First-principles data

formula & case & functional & remark & result \\
\hline
a-InGaZnO$_{4}$ & O atom (bonded to 1 Ga and 3 Zn; 3.32 Å from the defect) at an O vacancy (charge +2; the missing O was bonded to 1 In, 2 Ga and 1 Zn; nearest metals In at 2.3 Å, Zn at 2.3 Å, Ga at 2.4 Å, Ga at 2.7 Å and Ga at 2.9 Å) & LAK on r2SCAN geometries & such values missed their lab check; a learned potential made the glass; includes a lasting rearrangement of the glass & ¹⁷O NMR quadrupolar coupling parameter C_Q -3.66 MHz \\
w-aluminum nitride & antisite N on the Al sublattice (N$_\text{Al}$), net spin 0 μB at charge 0 and 1 μB at charge -1, in a metastable form at charge -1 & HISS & a lower electronic state was found; other motions may carry the capture; one vibration describes it poorly; such barriers missed their lab check, and real ones can be far lower & Marcus barrier for valence-band hole capture by the -1 charge state 0.14 eV \\
reaction H$_{2}$O$_{2}$ + [Ga(OH)$_{3}$(NH$_{2}$)]⁻ → NH$_{3}$ + [Ga(OH)$_{3}$(OOH)]⁻ in aqueous solution & undissociated molecules at 1 mol/L in pure water, no explicit solvent & ωB97M-V/C-PCM//B3LYP-D4 & checked against only a few measurements & Gibbs free energy change for the reaction at 25 °C -50.2 kJ/mol \\
gaseous Cp⁺ & triplet, cation of: cyclopentadienyl radical & r2SCAN-D4//ωB97X-D3(BJ) & the singlet is spin-contaminated, so the true gap is probably about twice this & ΔE$_{elec}$(singlet − triplet) 0.20 eV \\